With r²SCAN+rVV10, we obtain for the (110) face of ordered K$_{0.5}$Na$_{2.5}$As [Immm] a surface formation energy of 0.4 J m⁻².

Calculations on the (112) surface of Zr5O2 [C2/c] with r2SCAN yield a surface formation energy of 1.8 J m⁻².

Calculations on the (001) face of Ca1 Pb2 S3 [Immm] with r²SCAN+rVV10 yield a surface formation energy of 0.5 J m⁻².

With r²SCAN+rVV10, we obtain for the (131) face of C1 F5 N1 S2 [P$\bar{1}$] a surface formation energy of 0.1 J m⁻².

Calculations on the (01$\bar{1}$) face of La2 Ru2 Tm3 [P$\bar{1}$] with r2SCAN yield a surface formation energy of 0.9 J m⁻².

Calculations on the (10$\bar{3}$) face of ordered NiGe$_{0.75}$Si$_{0.25}$ [P2$_1$/m] (nonmagnetic calculation) with r²SCAN+rVV10 yield a surface formation energy of 1.8 J m⁻².

With r2SCAN, we obtain for the (130) face of Cu7 N16 Ta7 Tc1 Zn1 [C2/m] a surface formation energy of 1.1 J m⁻².

With r2SCAN, we obtain for the (101) face of La15 O16 S8 Se4 Tc1 [Pm] (remark: perhaps lowered by a distortion) a surface formation energy of 0.8 J m⁻².